Calculated properties

Crystal	Symmetry	Theory	Remark	Mixing energy relative to CsRb4F5 and CsK4F5 in the C2/m structure [meV atom⁻¹]
CsKRb3F5	Cm, No. 8	DFT-LDA	doubtful: it includes the strain energy of another functional's geometry	2.274